DFT results

An O atom (of a hydroxyl; neighbours Zn at 2.01 Å (which has 4 O), Ga at 2.15 Å (5 O), In at 2.30 Å (5 O); H at 0.993 Å; 0.99 Å from the defect) at interstitial H (charge +1; as a hydroxyl; nearest metals Zn at 2.5 Å, Ga at 2.6 Å, Zn at 2.6 Å, In at 2.6 Å and In at 2.8 Å) in amorphous InGaZnO4 with a low mass density of 4.75 g cm⁻³ was studied in LAK with a full core hole on r²SCAN geometries (remark: such values missed their lab check; a learned potential made the glass), where its ΔE_onset (O K-edge XAS, relative to the same atom without the defect) equals 2.01 eV and its E_centroid(with defect) − E_centroid(without defect) for the same atom's O K-edge absorption equals 0.82 eV. La at the C position (La_{C}) in 4H-carborundum (4H polytype, off-center La_C(h), charge state +2, 1 unpaired electron) was studied in DFT-PBEsol (remark: from a small supercell, whose images affect the defect strongly), where its interatomic distance between La and the closest of the silicon atoms neighboring it or its unrelaxed position equals 2.58 angstrom, its interatomic distance between La and the closest of the carbon atoms neighboring it or its unrelaxed position equals 2.64 angstrom, its 2nd shortest La–C distance, counting neighbors of La and of its unrelaxed position equals 2.65 angstrom, its 2nd shortest La–Si distance, counting neighbors of La and of its unrelaxed position equals 2.66 angstrom, its d(La–Si) for the 3rd closest Si neighboring La or its starting site equals 2.67 angstrom and its d(La–C) for the 3rd closest C neighboring La or its starting site equals 2.70 angstrom. A surface Zr atom (bonded to 6 O, and to N of the adsorbate; 1.3 Å below the adsorbate-free surface's top heavy atom) beside the adsorbed product of the step O-H* + O-Zr(NMe2)3* → (O)2Zr(NMe2)2* + HNMe2 (earlier: Zr(NMe2)4 binds at O-H and loses NMe2 as HNMe2) on OH-terminated m-ZrO2(-111) (4.5 bridging OH nm⁻²) (adsorbed at an areal density of 0.75/nm²) was studied in r²SCAN ΔSCF on r²SCAN+rVV10 geometries (remark: its lab check passed, but had no case like this; its calibration, in a metal, may not carry over; the product may have lower forms; less sure for a transition metal in a compound), where its BE(Zr 3d5/2) relative to E_vac of the surface prior to adsorption (single-line experimental calibration) equals 185.98 eV. the reactant complex of the gas-phase reaction Ru(C2H5)Cp(CO)2 + Si(OH)3(Si(OH)3) → Ru(Si(OH)3)Cp(CO)2 + Si(OH)3(CH2CH3) (singlet; second reactant: a molecular model of an oxygen vacancy, which is an Si-Si bond; surface modeled: silica) was studied in ωB97X-D3(BJ), where its Ru-C internuclear distance for the bond broken in going from reactants to products equals 2.13 angstrom, its Ru-C MBO (bond broken on reaction) equals 0.91, its internuclear distance R(Si-Si) of the bond that undergoes scission equals 2.33 angstrom, its Mayer BO for the Si-Si bond that undergoes cleavage equals 0.87, its Ru–Si distance (bond formed in the reaction) equals 4.74 angstrom and its Mayer bond order of the Ru–Si bond formed in the reaction equals 0.00. an extra Ge atom in amorphous phosphosilicate with eight Si per P (charge +3, Fermi level at the gap centre, ⟨lowest-energy site⟩ averaged over the simulation cells) was studied in HSE06 on r²SCAN geometries (remark: not checked against measurements; the glass is a bond-switching model), where its insertion energy relative to an isolated Ge atom equals 2.67 eV. Within LAK on r²SCAN geometries, a Ga atom (bonded to 5 O; 3.07 Å from the defect) at an O vacancy with one H 2.8 Å away (charge -1; as H on metal; the missing O was bonded to 2 In and 2 Ga; the metals nearest to the vacant site are In at 1.8 Å, Ga at 1.9 Å, In at 2.2 Å, Ga at 2.5 Å and Ga at 3.6 Å) in amorphous oxide of In and Ga in the atomic ratio 2:1 (remark: such values missed their lab check; a learned potential made the glass; metals trap two of the electrons, and in HSE06 such forms are almost never as stable as charge +1; includes a lasting rearrangement of the glass) is found to have a NQCC C_Q for Ga-71 of -12.4 MHz. Within HSE06 ΔSCF, an O atom (bonded to 2 Si at 1.62 to 1.64 Å with an angle of 150°; 2.0 Å from the defect's centre; at the Si0.5Ge0.5/SiO2 interface at the channel's lower face) at a Si dangling bond (backed by one Ge, one O and one Si) with added F (charge 0; 0.2 Å into the amorphous SiO2 from the Si0.5Ge0.5/SiO2 interface at the channel's lower face) in a stack of HfO2/SiO2/Si0.5Ge0.5(001) (channel strained to Si) (remark: atoms' shifts narrowly missed their lab check; one small model of the interface; the alloy is an ordered stand-in) is found to have a change in the same atom's O 1s binding energy on introducing the defect of 0.15 eV. the aqueous oxidation of the Si-Ge bond of Si(GeH3)2(OH)-GeH3 (a cluster model of SiGe) by H2O2 with HF (3 further explicit waters, etchant at 1 mol/L, its parts already together, multistep oxidation) was studied in B3LYP-D4/C-PCM (remark: this method missed its lab check; a structure keeps a stray imaginary mode; ωB97M-V's barriers for Ge and SiGe are far above those from measured etch rates), where its free energy difference at 25 °C between the two points that fix the ωB97M-V barrier (upper minus lower) equals 79.6 kJ mol⁻¹. The recoil ejection of Cl from the surface of initially bare cubic TaN(100), then modified (added Cl: 1.3 per nm²) (Cl recoil perpendicular to and away from the surface, outermost site, 1 Cl–Ta surface bond, cell area 0.77 nm², 0 K) was studied in r²SCAN molecular dynamics (remark: not checked against measurements; the fragment may still share charge with the slab where its flight was stopped), where its estimated asymptotic outward kinetic energy of Cl for an initial recoil energy of 4.672 eV equals 0.12 eV. Within ωB97M-V/SMD//B3LYP-D4, the third transition state in the aqueous cleavage of the Si-N bond of Si(OSiH3)(NH2)2-NHSiH3 (a cluster model of silicon oxynitride) by HF with H3PO4 (3 further explicit waters, etchant at 1 mol/L, its parts already together, associative path; at this point: Si-O forms) is found to have a Si–N(leaving group) Wiberg bond index of 0.73, an intrinsic atomic orbital partial charge on the central silicon atom of 1.82 e, an IAO atomic charge on the departing N atom of -1.15 e and a Wiberg index for the partially formed Si-O bond of 0.08. Within RPBE//rev-vdW-DF2, the reaction Ni(EtCp)2(g) + 1/2 [Al(N(CH3)2)3]2(g) → NiAl(s) + 2 cyclo[C(CHCH3)CHCHCHCH](g) + 3/2 HN(CH3)2(g) + 3/2 CH3NCH2(g) + H2(g) (remark: this method missed its lab check, putting depositions too far uphill) is found to have an E_elec(products) − E_elec(reactants) of 2.02 eV, a free energy change of the reaction at 200 °C, 1 bar of each gas of -1.89 eV, a free energy change of the reaction at 300 °C, 1 bar of each gas of -2.61 eV and a free energy change of the reaction at 400 °C, 1 bar of each gas of -3.32 eV. Within DFT-r2SCAN, an O atom (bonded to 1 In, 1 Ga and 1 Zn at 1.83 to 2.16 Å) in amorphous indium gallium zinc oxide with an atomic ratio of In:Ga:Zn = 2:1:2 (pristine, quenched model 6) (remark: such values missed their lab check; a learned potential made the glass) is found to have a NQCC C_Q for ¹⁷O of 4.94 MHz and an electric-field-gradient (EFG) asymmetry η of 0.85. The recoil ejection of H from the surface of clean Si(100)-p(2×2) (buckled dimers) + 5.1 HCl/nm² (H coordinated to 1 Si of the surface and sitting 0.81 Å below the top atom, one run after a 3.906 eV kick straight out along the normal, lateral cell area 1.18 nm², 0 K) was studied in r²SCAN molecular dynamics, where its peak retarding force on the recoiling hydrogen atom equals 2.94 eV/Å, its H rise at F_max equals 0.71 angstrom, its polar emission angle as the H comes clear of the surface equals 30 °, its in-plane E_k of the H recoil as it escapes the surface equals 0.04 eV, its total kinetic energy of the slab atoms at the moment the H comes clear equals 0.14 eV and its maximum displacement magnitude among slab atoms when the H recoil has just cleared the surface equals 1.42 angstrom. Within r²SCAN+rVV10//rev-vdW-DF2, N2H4 on Ru(0001) with 1.3 hfac nm⁻² preadsorbed (1.59 nm² cell, hfac: hexafluoroacetylacetonate) (remark: the same calculation in rev-vdW-DF2 missed its lab check on clean surfaces) is found to have a binding energy to the surface (negative if bound) of -2.66 eV. SiH3Cl* → SiH2Cl* + H* on Si-terminated IrSi(011) (b < a < c) with 5.1 F nm⁻² preadsorbed (A = 1.57 nm²) was studied in r²SCAN+rVV10//rev-vdW-DF2 (remark: the same calculation in rev-vdW-DF2 missed its lab check on clean surfaces' barriers; any barrier to entering the layer is left out), where its transition-state energy relative to the gas-phase reactant equals -0.64 eV. Ir_i in amorphous Na2Si2O5 (charge +3, Fermi level at the gap centre, ⟨lowest-energy site⟩ averaged over the simulation cells) was studied in HSE06 on r²SCAN geometries (remark: not checked against measurements; a learned potential made the glass), where its insertion energy relative to an isolated Ir atom equals -2.37 eV. atomic P on ferromagnetic Ni(111) facets (lowest-energy site at a coverage of 2.1 P/nm²) was studied in rev-vdW-DF2, where its height h of P above the top atoms of the bare surface equals 1.60 angstrom, its r(P–nearest Ni) equals 2.14 angstrom, its q_Bader(P) equals 0.01 e and its ΔM_slab equals -1.2 Bohr magnetons. Rh(acac)3* ⟶ Rh(acac)2* + acac* over Rh(211) at an acac precoverage of 1.1 nm⁻² (1.78 nm² cell, acac: acetylacetonate) was studied in harmonic transition-state theory on optB88-vdW//rev-vdW-DF2 (remark: the same calculation in rev-vdW-DF2 missed its lab check on clean surfaces' barriers; DFT didn't follow the whole path; may be too fast, as any rise to the separated fragments isn't counted), where its log10(k_1/s⁻¹), forward step, T = 200 °C equals -0.6, its log10(k_1/s⁻¹), forward step, T = 300 °C equals 1.9 and its log10(k_1/s⁻¹), forward step, T = 400 °C equals 3.6. An O atom (neighbours Zn at 1.93 Å (which has 3 O), Zn at 2.01 Å (4 O), In at 2.18 Å (6 O), In at 2.20 Å (5 O); 2.59 Å from the defect) at an O vacancy (charge +2; the missing O was bonded to 3 In and 1 Zn; nearest metals In at 2.2 Å, Zn at 2.2 Å, In at 2.5 Å, In at 2.5 Å and Zn at 3.2 Å) in amorphous oxide of In and Zn in the atomic ratio 1:2 was studied in HSE06 on r²SCAN geometries (remark: such values missed their lab check; a learned potential made the glass; includes a lasting rearrangement of the glass), where its NQCC C_Q for ¹⁷O equals 3.48 MHz and its electric-field-gradient (EFG) asymmetry η equals 0.52. Within DFT-r2SCAN, vacancy-mediated migration of Pt in IrAl (space group Pm-3m) (Al-site substitutional–vacancy pair, vacancy also on the Al site) is found to have a q_Bader(Pt) at the transition state of -2.26 e, a transition-state platinum magnetic moment of 0 Bohr magnetons, a V_rel (saddle point) of 5.4 Å3, a closest Pt-Al contact in the saddle-point configuration of 2.32 angstrom and a closest Pt-Ir contact in the saddle-point configuration of 2.63 angstrom. Within r²SCAN+rVV10, polar orthorhombic Hf0.5Zr0.5O2 doped with 3.12% Mg (cation-site basis) with both compensating (1.56%) and uncompensated (1.56%) vacancies on the O sites (stress-free, Zr16Hf15MgO62 SQS supercell, one configuration) is found to have an effective coordination number of O of 3.4 and a mean interatomic distance from O to its bonded neighbors of 2.134 angstrom. Within transition-state theory on HSE06//r²SCAN+rVV10 with r²SCAN+rVV10's prefactor, a single P adatom on monolayer 1T-ZrS2 (remark: the same calculation in r2SCAN+rVV10 missed its lab check on barriers) is found to have an adatom hop rate per path along the easy diffusion direction at 25 °C of 1.1e+06 s⁻¹, an adatom hop rate per path along the easy diffusion direction at 100 °C of 1.9e+07 s⁻¹, an adatom hop rate per path along the easy diffusion direction at 250 °C of 5.2e+08 s⁻¹ and an adatom hop rate per path along the easy diffusion direction at 400 °C of 3.2e+09 s⁻¹. a free film of layered hexagonal (P63/mmc) ZnO (bare, from bulk and surface energies alone) was studied in r²SCAN on r²SCAN+rVV10 geometries (remark: the same calculation in r2SCAN+rVV10 missed its lab check; rough under about 2 nm), where its thickness below which it is more stable than the wurtzite (P63mc) phase (at that phase's density) equals 1.4 nm. Within transition-state theory with Eckart tunneling on ωB97M-V//ωB97X-D3(BJ), the gas-phase reaction GeCl2(OCH3)2 + CH3OH → GeCl(OCH3)3 + HCl (remark: this method missed its lab check on rates) is found to have a base-10 logarithm of the high-pressure-limit probability of reaction per collision at 100 °C of -13.2, a base-10 logarithm of the high-pressure-limit probability of reaction per collision at 200 °C of -11.6, a base-10 logarithm of the high-pressure-limit probability of reaction per collision at 300 °C of -10.5 and a base-10 logarithm of the high-pressure-limit probability of reaction per collision at 400 °C of -9.7. Within HISS, Ge on Zn's site in ZnTe (space group F-43m) (net spin 0 μB at charge +2 and 1 μB at charge +1) (remark: such barriers missed their lab check, and real ones can be far lower) is found to have an E_b (Marcus), electron capture, q = +2 of 1.65 eV, an E_b,p (classical, CC diagram, q = +1 before capture) of 0.12 eV and a Marcus hole-capture barrier, q = +1 of 0.09 eV. Within LAK ΔSCF on r²SCAN geometries, an O atom (neighbours Zn at 2.03 Å (which has 5 O), In at 2.06 Å (5 O), In at 2.14 Å (5 O), In at 2.34 Å (6 O)) in amorphous indium gallium zinc oxide with an atomic ratio of In:Ga:Zn = 5:1:6 (pristine, quenched model 5) (remark: not checked against measurements; a learned potential made the glass) is found to have an O 1s core-level shift (CLS) from the mean O binding energy in the pristine film of 0.09 eV. the reaction HCHO* → CH2* + O* on Mo(110) precovered with 1.1 PhMe per nm² (1.75 nm² cell) was studied in r²SCAN+rVV10//rev-vdW-DF2 (remark: not checked against measurements), where its reaction energy at infinite separation of the adsorbed species equals -1.66 eV. A surface Ga atom (bonded to 3 As, and to O of the adsorbate; 0.4 Å below the adsorbate-free surface's top heavy atom) beside reacted H2O2 (split into OH (on As) and OH (on Ga)) on bare In0.5Ga0.5As (110) substrate (adsorbed at an areal density of 0.69/nm²) was studied in r²SCAN on r²SCAN+rVV10 geometries (remark: the alloy is an ordered stand-in; other products may be lower), where its Bader atomic charge q(Ga) in the electronic ground state equals 1.00 e and its Bader charge of Ga with the core hole (hole charge included) equals 0.99 e. Within r²SCAN+rVV10, the short-circuited TiN(111)/wz-Al0.67Sc0.33N(0001)/TiN(111) heterostructure with each electrode terminated by its Ti plane (N = 8 cation planes, zigzag-chain ordered alloy, rock-salt TiN electrodes strained to the film, abrupt, single domain, Ru monolayer in place of the first-plane electrode metal at the top interface, polarization pointing away from the bottom interface) (remark: not checked against measurements; the electrode is strained by up to 5.6%) is found to have an out-of-plane polarisation at the film centre normalised to the bulk value of 105 %. An O atom (bonded to 2 In, 1 Ga and 1 Zn; 3.98 Å from the defect) at an O vacancy holding one H (charge +1; as H on metal; the missing O was bonded to 1 In and 2 Ga; nearest metals Ga at 1.7 Å, Ga at 2.2 Å, In at 2.3 Å, In at 3.0 Å and Zn at 3.4 Å) in amorphous In-Ga-Zn oxide (In:Ga:Zn = 2:1:1) was studied in DFT-r2SCAN (remark: such values missed their lab check; a learned potential made the glass), where its NQCC C_Q for ¹⁷O equals -3.52 MHz and its electric-field-gradient (EFG) asymmetry η equals 0.58. Co50Ti50 in amorphous form (MQ model, ferromagnetic initialisation, without lattice vibrations, both spin channels conducting in parallel) was studied in LDA + Kubo-Greenwood on PBEsol geometries (remark: the same calculation in PBEsol missed its lab check on glasses; spin mixing could raise it; a learned potential made the glass), where its residual resistivity equals 168 μΩ cm. Within DFT-r2SCAN, a Ga atom (bonded to 5 O; 3.92 Å from the defect) at interstitial H (charge +1; as a hydroxyl; nearest metals Zn at 2.3 Å, Zn at 2.4 Å, Zn at 2.4 Å, Zn at 2.6 Å and Ga at 3.6 Å) in amorphous Ga-Zn oxide (Ga:Zn = 1:1) (remark: not checked against measurements; a learned potential made the glass; without the cell's charged background, about 0.2 eV higher per unit of positive charge; with the core hole its sign may differ) is found to have an initial-state gallium 1s core-electron binding energy minus its mean value in the film without defects of 0.03 eV and an initial-state Ga 1s core-level binding energy shift relative to the same atom in the defect-free structure of -0.03 eV.